Q: What does DFT (r2SCAN) give for SrVHO2 (P4/mmm)?
A: The bulk/shear modulus ratio is 1.41, the v_l is 7.33 km/s, the shear wave velocity is 4.42 km/s, the mean sound speed is 4.89 km/s, the θ_D is 649 K and the minimum lattice contribution to the thermal conductivity is 1.8 W/(m K).

Q: What does r2SCAN+rVV10 give for SrSn2Te3 (P-3m1)?
A: The bulk/shear modulus ratio is 1.63, the v_l is 3.66 km/s, the shear wave velocity is 2.12 km/s, the mean sound speed is 2.36 km/s, the θ_D is 217 K and the minimum lattice contribution to the thermal conductivity is 0.42 W/(m K).

Task: estimate the DFT (r2SCAN) result for Ca2PtCuAl4 (Amm2) (remark: metallic, and in good metals electrons carry most of the heat).
Answer: bulk/shear modulus ratio 1.38, v_l 5.13 km/s, shear wave velocity 3.12 km/s, mean sound speed 3.44 km/s, θ_D 381 K and minimum lattice contribution to the thermal conductivity 0.87 W/(m K)

Task: estimate the DFT (r2SCAN) result for ErS2 (P4/nmm) (remark: metallic, and in good metals electrons carry most of the heat).
Answer: bulk/shear modulus ratio 2.05, v_l 5.02 km/s, shear wave velocity 2.73 km/s, mean sound speed 3.04 km/s, θ_D 339 K and minimum lattice contribution to the thermal conductivity 0.81 W/(m K)

Q: What does DFT (r2SCAN) give for Sc2Mg2CuAuZn2 (P-4m2) (remark: metallic, and in good metals electrons carry most of the heat)?
A: The bulk/shear modulus ratio is 1.99, the v_l is 4.72 km/s, the shear wave velocity is 2.59 km/s, the mean sound speed is 2.89 km/s, the θ_D is 332 K and the minimum lattice contribution to the thermal conductivity is 0.82 W/(m K).

Task: estimate the DFT (r2SCAN) result for YRh6Ga5 (Cmmm) (remark: metallic, and in good metals electrons carry most of the heat).
Answer: bulk/shear modulus ratio 3.47, v_l 5.03 km/s, shear wave velocity 2.30 km/s, mean sound speed 2.59 km/s, θ_D 316 K and minimum lattice contribution to the thermal conductivity 0.90 W/(m K)

Task: estimate the DFT (r2SCAN) result for Ca13Nb3Si8O36 (P1).
Answer: bulk/shear modulus ratio 1.89, v_l 7.14 km/s, shear wave velocity 3.98 km/s, mean sound speed 4.43 km/s, θ_D 561 K and minimum lattice contribution to the thermal conductivity 1.5 W/(m K)

Q: What does DFT (r2SCAN) give for Sc2TiPd9 (P4/mmm) (remark: metallic, and in good metals electrons carry most of the heat)?
A: The bulk/shear modulus ratio is 2.36, the v_l is 5.20 km/s, the shear wave velocity is 2.71 km/s, the mean sound speed is 3.03 km/s, the θ_D is 363 K and the minimum lattice contribution to the thermal conductivity is 0.96 W/(m K).

Task: estimate the r2SCAN+rVV10 result for CsAlTe3 (P21/c).
Answer: bulk/shear modulus ratio 2.38, v_l 2.13 km/s, shear wave velocity 1.10 km/s, mean sound speed 1.24 km/s, θ_D 108 K and minimum lattice contribution to the thermal conductivity 0.21 W/(m K)

Q: What does r2SCAN+rVV10 give for SrPrCuSe3 (Pnma)?
A: The bulk/shear modulus ratio is 1.80, the v_l is 3.93 km/s, the shear wave velocity is 2.22 km/s, the mean sound speed is 2.47 km/s, the θ_D is 249 K and the minimum lattice contribution to the thermal conductivity is 0.54 W/(m K).

Q: What does DFT (r2SCAN) give for Nb3Mo4 (R-3) (remark: metallic, and in good metals electrons carry most of the heat)?
A: The bulk/shear modulus ratio is 2.61, the v_l is 6.06 km/s, the shear wave velocity is 3.05 km/s, the mean sound speed is 3.42 km/s, the θ_D is 400 K and the minimum lattice contribution to the thermal conductivity is 1.0 W/(m K).

Task: estimate the r2SCAN+rVV10 result for C6H6AgClO4 (Cmcm).
Answer: bulk/shear modulus ratio 2.43, v_l 3.66 km/s, shear wave velocity 1.88 km/s, mean sound speed 2.11 km/s, θ_D 293 K and minimum lattice contribution to the thermal conductivity 0.90 W/(m K)

Q: What does DFT (r2SCAN) give for potassium aluminum molybdate (KAlMo2O8) (P-3m1)?
A: The bulk/shear modulus ratio is 1.44, the v_l is 5.00 km/s, the shear wave velocity is 3.00 km/s, the mean sound speed is 3.32 km/s, the θ_D is 395 K and the minimum lattice contribution to the thermal conductivity is 0.98 W/(m K).

Task: estimate the r2SCAN+U result for BiV2O6 (P-1).
Answer: bulk/shear modulus ratio 2.00, v_l 5.88 km/s, shear wave velocity 3.22 km/s, mean sound speed 3.60 km/s, θ_D 462 K and minimum lattice contribution to the thermal conductivity 1.3 W/(m K)

Q: What does DFT (r2SCAN) give for VNi9Si2 (P4/mmm) (remark: metallic, and in good metals electrons carry most of the heat)?
A: The bulk/shear modulus ratio is 2.09, the v_l is 6.86 km/s, the shear wave velocity is 3.71 km/s, the mean sound speed is 4.14 km/s, the θ_D is 562 K and the minimum lattice contribution to the thermal conductivity is 1.7 W/(m K).

Q: What does r2SCAN+rVV10 give for CsHgCl3 (P32)?
A: The bulk/shear modulus ratio is 2.17, the v_l is 2.46 km/s, the shear wave velocity is 1.31 km/s, the mean sound speed is 1.47 km/s, the θ_D is 139 K and the minimum lattice contribution to the thermal conductivity is 0.29 W/(m K).